Simulation summary

H$_3$O⁺-assisted cleavage of the Si–O bond by HF in water for the Si(GeH$_3$)$_3$-OH cluster model of SiGe, 3 further explicit waters, etchant at 1 mol/L, its parts already together, associative path; ωB97M-V/C-PCM//B3LYP-D4 (remark: this method missed its lab check); relative Gibbs energy of the pre-reactive complex (25 °C, separated reactants as zero): 31.8 kJ/mol; first transition-state free energy with respect to infinitely separated reactants (silicon–fluorine bond formation and hydrogen transfer, 25 °C): 50.9 kJ/mol; free energy of the adduct intermediate relative to the isolated reactants at 25 °C: 56.1 kJ/mol; ΔG of the product complex vs. separated reactants (25 °C): 5.7 kJ/mol
the aqueous cleavage of the B-O bond of B(OH)F-OSi(OH)3 (a cluster model of borosilicate glass) by HF, 3 further explicit waters, etchant at 1 mol/L, associative path; LC-ωPBE-D3(BJ)/SMD//B3LYP-D4 (remark: this method missed its lab check); relative Gibbs energy of the pre-reactive complex (25 °C, separated reactants as zero): 14.5 kJ/mol; ΔG of the product complex vs. separated reactants (25 °C): -10.0 kJ/mol
oxidation of the Si-Si bond in the silicon cluster model Si(SiH$_3$)$_2$F-SiH$_3$ by aqueous H$_2$O$_2$/NH$_3$, 3 further explicit waters, etchant at 1 mol/L, its parts already together, multistep oxidation; r2SCAN-D4/SMD//B3LYP-D4 (remark: this method missed its lab check); relative Gibbs energy of the pre-reactive complex (25 °C, separated reactants as zero): 24.5 kJ/mol; free energy of the adduct intermediate relative to the isolated reactants at 25 °C: 2.2 kJ/mol; ΔG(25 °C) for separated reactants → TS2 (Si–Si and O–O cleavage with Si–O formation and H transfer): -2.0 kJ/mol; ΔG of the product complex vs. separated reactants (25 °C): -486.6 kJ/mol
cleavage of the Si-O bond of Si(CH$_3$)$_2$-O by HF$_2$⁻ in aqueous solution, ring Si(CH$_3$)$_2$O(SiH$_2$O) (cluster model of a low-k organosilicate), 3 further explicit waters, etchant at 1 mol/L, associative path; r2SCAN-D4/SMD//B3LYP-D4 (remark: this method missed its lab check); relative Gibbs energy of the pre-reactive complex (25 °C, separated reactants as zero): 27.3 kJ/mol; first transition-state free energy with respect to infinitely separated reactants (silicon–fluorine bond formation and hydrogen transfer, 25 °C): 30.0 kJ/mol; free energy of the adduct intermediate relative to the isolated reactants at 25 °C: 2.5 kJ/mol; ΔG of the product complex vs. separated reactants (25 °C): -85.6 kJ/mol